First-principles data

Calculations on GaCuMg$_4$ [C2/c, #15] with SG4 yield a density of states within about 0.4 eV of the Fermi level of 0.393 states/eV per atom.

With r2SCAN, we obtain for a (11$\bar{2}$0)-oriented film of HgSrO$_2$ (thickness ≈ 12 Å, Cd substituted for the outermost Hg) an electron affinity of 2.12 eV.

With rev-vdW-DF2, we obtain for Ge$_5$Si [P$\bar{6}$2m, #189] (remark: doubtful: it includes the strain energy of another functional's geometry) an energy of formation of 0.03 eV per atom.

Calculations on CaAu4Ag2 [I4/mmm] with r2SCAN yield a volume of 19.6 Å³ per atom.

Calculations on selenium replacing tellurium in ZnRb$_2$Te$_2$ [Ibam, #72] (1 of 12 replaced) with HSE06 yield a lattice constant a of 7.574 Å, a lattice constant b of 14.58 Å, a lattice constant c of 7.061 Å, a mean distance from the doped site to its 2 nearest neighbours of 2.512 Å and a change in volume per atom of -1.360 %.

Calculations on the (110) surface of MgTl2Cl4 [C2/m] (10.8 Å film) with WC (remark: doubtful: it includes the strain energy of another functional's geometry) yield a surface energy of 0.16 J/m².

Calculations on a neutral missing scandium atom (14-fold site) in ordered Sc$_{4.5}$Al$_{1.5}$N [P$\bar{3}$m1, #164] (simulation box of 28 atoms) with PBEsol yield a density of states within about 0.4 eV of the Fermi level of 0.720 states/eV per atom.

Calculations on a neutral missing silicon atom (site 3 of 3) in WNbSi$_3$C$_5$ [P3m1, #156] (simulation box of 40 atoms) with PBEsol yield a density of states within about 0.4 eV of the Fermi level of 0.327 states/eV per atom.

With PET-OMAD-S+D3(BJ) (machine-learned potential), we obtain for ordered AlP$_{0.25}$As$_{0.25}$Sb$_{0.5}$ [P3m1, #156] a lowest optical phonon at the zone centre (negative if imaginary) of 38.99 cm⁻¹.

Calculations on iron replacing gold in A15 AuV$_3$ [Pm$\bar{3}$n, #223] (1 of 8 replaced) with r2SCAN+rVV10 yield a density of states within about 0.4 eV of the Fermi level of 1.250 states/eV per atom.

Calculations on the (101) face of ZnIr$_3$Fe$_2$ [P4/mmm, #123] (5.2 Å thick film) with PBEsol+SOC yield a net moment of 0.98 μB per atom.

With r2SCAN, we obtain for lead replacing aluminum in AlV$_4$MgC$_2$ [P$\bar{6}$m2, #187] (1 of 4 replaced) a substitution energy of 1.58 eV.

Calculations on CaAg2Sn [Pmmn] with r2SCAN (remark: doubtful: it relaxed to a cell whose proportions differ from the given one's by over 8%) yield a bulk modulus of 41 GPa.

Calculations on Zn$_2$HgS$_2$Te [Imm2, #44] with r2SCAN+D4 yield a calculated widest gap near the Fermi level of 0.519 eV and a calculated gap between filled and empty levels of 0.519 eV.

Calculations on BiSr$_2$SbO$_2$S$_3$ [Cm, #8] with PBEsol yield a volume of 21.7 Å³ per atom.

Calculations on the (100) face of FeCuSr$_2$O$_3$S [P4/nmm, #129] (7.7 Å thick film) with HSE06 (remark: doubtful: a reported test of magnetic order or of stability may not show what is said of it) yield a net moment of 0.62 μB per atom.

With LDA, we obtain for the neutral oxygen interstitial in ordered Ti$_2$Ga$_{0.5}$Al$_{0.5}$N [P$\bar{6}$m2, #187] (simulation box of 32 atoms) a density of states within about 0.4 eV of the Fermi level of 0.424 states/eV per atom.

With TM, we obtain for the neutral hydrogen interstitial in HgCd$_6$Te$_7$ [P1, #1] (28-atom supercell, referenced to the pure elements) (remark: doubtful: it includes the strain energy of another functional's geometry) a defect formation energy of 1.55 eV.

With r2SCAN, we obtain for Ca3Mg3Pd5AuGa6 [P31m] (far pair) a lattice constant a of 7.597 Å, a lattice constant c of 13.84 Å and a shortest distance between the two Au atoms of 6.918 Å.

Calculations on Ca$_3$PClIBr [Pmmm, #47] with rSCAN yield a calculated band gap of 1.87 eV.

Calculations on In$_5$Cu$_{10}$B$_5$As$_2$S$_{18}$ [P1, #1] (middle pair) with r2SCAN yield an interaction energy of the pair (negative for attraction) of -0.246 eV.

With PBEsol, we obtain for the (100) surface of BaZnO2 [Pnma] (11.9 Å film) an ionization potential of 3.10 eV.

With PBEsol, we obtain for Sn$_3$TiSr [P6$_3$/mmc, #194] a bulk modulus of 62 GPa.

Calculations on the (100) face of PtNaCsAs$_2$ [Cmcm, #63] (10.2 Å thick film) with HISS yield an ionization potential of 2.71 eV.